DFT results

At the r2SCAN level, an Ag substitutional on B in monoclinic Al7BN8 [Cm, monoclinic] (chemically ordered alloy) (remark: this charge state isn't settled) shows a nearest-neighbour distance dNN of Ag (neighbour: N), charge +1 of 2.15 Å, a magnitude of the Ag displacement from its lattice site for defect charge +1 of 0.10 Å, a nearest-neighbour distance dNN of Ag (neighbour: N), charge 0 of 2.17 Å and a magnitude of the Ag displacement from its lattice site for defect charge 0 of 0.18 Å.